Calculated properties

PBEsol predicts that PtYGe in P6<sub>3</sub>mc has a volume of 19.3 A^3/atom.